First-principles data

[PBEsol] trigonal Mg6S5Se (#156): unit-cell edge length a = 4.033 Å, c-axis lattice parameter = 19.69 Å
[PBE] rhombohedral CsCdF3 (#166), Sr_Cs center, under +3% of biaxial strain in the (111) plane (on the ordered crystal's own axes), 1 in 8 (remark: doubtful: the moment doesn't fit the electron count, so bands are partly filled on this k-mesh): net μ_spin per cell = 0.594 μB, maximum atom-resolved spin moment = 0.029 μB
[PBEsol] hexagonal SrAu5 (#191), neutral Va_Au center (8-fold site), 36-atom cell, Au-rich: E_form = 0.92 eV
[PBEsol] monoclinic KSbSe2 (#13), (0 0 1) facet, 6.3 Å film: electron affinity χ = 3.95 eV
[HSE06] orthorhombic ordered Hf0.5Ti0.5O2 (#51), (1 0 0) facet, 3.9 Å film: calculated E_g^dir = 4.665 eV
[PBE] Pb3S2Se (P-3m1), neutral S vacancy (site 2 of 2), 36-atom cell, from the pure elements (remark: doubtful: it includes the strain energy of another functional's geometry): E_form = 1.81 eV
[vdW-DF-cx] cubic PtSiS (#198), (0 0 1) facet, 5.8 Å film: VBM depth below vacuum = 5.67 eV
[PBEsol] Cu2Sb-type MnAlGe, (1 0 0) facet, 9.6 Å film: electronic DOS in a window of about ±0.2 eV centered on the Fermi energy = 0.558 states/eV per atom, spin polarization near the Fermi level = -13.31 %, maximum atom-resolved spin moment = 2.522 μB
[PBE+D3(BJ)] rhombohedral PtTe (#166), Sb_Te center, 7.14% Sb: electronic DOS in a window of about ±0.4 eV centered on the Fermi energy = 0.454 states/eV per atom
[LDA] hexagonal SrMg4Ti (#187), neutral Va_Sr center, 36-atom cell: mean outward relaxation of the nearest neighbours around the defect = -0.054 Å, maximum atomic displacement in the host lattice = 0.319 Å
[PBE] rhombohedral BiNbC2 (#160), nanosheet, 1 layer (remark: doubtful): VBM depth below vacuum = 5.76 eV
[PBE] Cs2SnI3Cl3 (Fmm2): density ρ = 3.783 g/cm³, average nearest-neighbour interatomic distance = 2.968 Å, unit-cell edge length a = 11.36 Å, b lattice parameter = 11.52 Å, c-axis lattice parameter = 11.70 Å, nearest-neighbor distance averaged over I atoms = 2.885 Å